{"compound": "β-Ga₂O₃", "space_group": "C2/m, monoclinic", "system": "Be incorporated on the Ga sublattice neighboring F incorporated on the O sublattice, charge +1, spin 1/2, on the Ga site with 4 O at a mean 1.84 Å and the O site with 3 Ga at a mean 1.91 Å, about C1 symmetry, nucleus: Ga with 6 O at 1.91 to 2.13 Å, 2.13 Å from the atom with the most spin", "method": "PBEsol on HSE06 geometries", "quadrupole coupling eQVzz/h of ⁶⁹Ga [MHz]": 13.3, "net spin on the atom (in its Voronoi cell) [electrons]": -0.005}
{"compound": "diamond-cubic Ge", "space_group": "Fd3̄m, cubic", "system": "substitutional Sb atom neighboring a monovacancy, at the measured lattice, charge -2, spin 1/2, about Cs symmetry, nucleus: Ge with 4 Ge at 2.46 to 2.53 Å, 2.53 Å from the atom with the most spin, mean of 2 alike", "method": "HSE06", "remark": "probably depends on the cell's size; the isotropic part lacks core polarization", "principal ⁷³Ge hyperfine value (smallest in size) [MHz]": -18.5, "principal ⁷³Ge hyperfine value (middle in size) [MHz]": -19.2, "principal ⁷³Ge hyperfine value (largest in size) [MHz]": -29.0}
{"compound": "aqueous oxidation of the Si-Si bond of SiH2(NH2)-SiH3 (a cluster model of silicon-rich nitride) by HO2⁻", "system": "3 more waters included explicitly, 1 mol dm⁻³ etchant, oxidation proceeds stepwise", "method": "DLPNO-CCSD(T)/CBS//B3LYP-D4 plus ωB97M-V/SMD solvation", "remark": "this method missed its lab check; the change with temperature is unreliable; probably overstates the barrier, as another protonated group would leave first", "log10 of the Eyring rate per bond in s⁻¹ (80 °C, 1 mol/L of etchant)": 5.0}
{"compound": "In-Zn-O in the amorphous phase (In:Zn at. ratio 1:2)", "system": "O atom (bonded to 1 In and 3 Zn; 3.17 Å from the defect) at an O vacancy holding one H (charge +1; as H on metal; the missing O was bonded to 2 In and 1 Zn; nearest metals Zn at 1.8 Å, In at 2.0 Å, In at 2.3 Å, In at 3.2 Å and Zn at 3.5 Å)", "method": "HSE06 on r2SCAN geometries", "remark": "such values missed their lab check; a learned potential made the glass", "quadrupole coupling C_Q of ¹⁷O [MHz]": 3.00}
{"compound": "α-cristobalite SiO2(101) with 4.9 single silanols per nm²", "system": "reaction O-H* + GeCl4 + pyridine → O-GeCl3* + pyridine·HCl (first ligand exchange), 1.63 nm² cell", "method": "r2SCAN+rVV10", "zero-point correction to the activation barrier (from the adsorbed state) [eV]": -0.03, "zero-point correction to the transition-state energy (relative to the separated reactants) [eV]": 0.02, "zero-point correction to the co-adsorption energy of both molecules before reaction [eV]": 0.05, "zero-point correction to the reaction energy (from the separated reactants to the separated products) [eV]": -0.06}
{"compound": "oxygen vacancy near the a-HfO₂/a-In₃GaZn₂O₈ interface", "system": "2.0 Å into the amorphous In3GaZn2O8 from interface 2, total charge 0, reaction: the O vacancy + H2 → 2 H on its cations", "method": "HSE06", "remark": "one path at one site in one model; only one step of a longer route, starting from an intermediate; not checked against measurements", "forward barrier [eV]": 0.59, "reverse barrier [eV]": 0.81, "reaction energy (final less initial state) [eV]": -0.22}
{"compound": "C", "space_group": "Fd3̄m, cubic", "system": "substitutional Na atom, total magnetization (μB): 0 for q = +1, 1 for q = 0, metastable minimum for q = 0", "method": "HISS", "remark": "the spin is unsure; may be a broken-symmetry spin state; this method missed its lab check", "transition level above valence band (+1/0) [eV]": 2.15, "transition level below conduction band (+1/0) [eV]": 3.87}
{"compound": "amorphous In-Ga-Zn oxide (In:Ga:Zn = 3:1:1)", "system": "In atom (bonded to 5 O; 2.62 Å from the defect) at interstitial H (charge -1; as a hydroxyl; nearest metals Zn at 2.5 Å, In at 2.6 Å, In at 2.6 Å, Ga at 2.6 Å and In at 2.9 Å)", "method": "LAK on r2SCAN geometries", "remark": "such values missed their lab check, which had only other elements; a learned potential made the glass; metals trap two of the electrons, and in HSE06 such forms are almost never as stable as charge +1; includes a lasting rearrangement of the glass", "quadrupole coupling C_Q of ¹¹⁵In [MHz]": -344}
{"compound": "the aqueous cleavage of the Si-O bond of Si(OH)F2-OSiH3 (a cluster model of SiO2) by H3PO4", "system": "1 further explicit water, etchant at 1 mol/L, associative path", "method": "LC-ωPBE-D3(BJ)/SMD//B3LYP-D4", "remark": "this method missed its lab check", "Gibbs energy barrier at 25 °C (largest rise from the reactants or any minimum reached first) [kJ/mol]": 54.4, "log10 of the Eyring rate per bond in s⁻¹ (25 °C, 1 mol/L of etchant)": 3.3}
{"compound": "single F adatom on the Ru(101̄0) surface", "method": "RPBE", "remark": "not checked against measurements; the program warned about an electronic state; the slab's magnetism may be an artefact", "adsorption energy from the free atom (negative if bound) [eV]": -4.039}
{"compound": "β-Si3N4(0001) with 6.0 OH and 6.0 NH per nm²", "system": "band of the bend of NH bonded to two Si (mixed with the torsion of OH bonded to Si; the lower in wavenumber of 2 such; one mode per cell) at the reacting site before the step O-H* + SiMe3(NMe2) → O-SiMe3* + HNMe2, 1.5 nm² cell", "method": "PBEsol", "remark": "such values missed their lab check in r2SCAN+rVV10", "harmonic wavenumber [cm-1]": 855}
{"compound": "In-Ga-O in the amorphous phase (In:Ga at. ratio 3:1)", "system": "O atom (neighbours In at 2.10 Å (which has 5 O), In at 2.15 Å (6 O), In at 2.17 Å (6 O)), pristine structure from quench run 7, 1 eV line broadening, absolute energy scale set by the measured peak of ZnO", "method": "LAK with a full core hole on r2SCAN geometries", "remark": "not checked against measurements; a learned potential made the glass", "peak cross-section of the O K-edge absorption (1st of 4 peaks) [Mb]": 1.10, "peak cross-section of the O K-edge absorption (2nd of 4 peaks) [Mb]": 0.63, "peak cross-section of the O K-edge absorption (3rd of 4 peaks) [Mb]": 0.61, "peak cross-section of the O K-edge absorption (4th of 4 peaks) [Mb]": 0.36}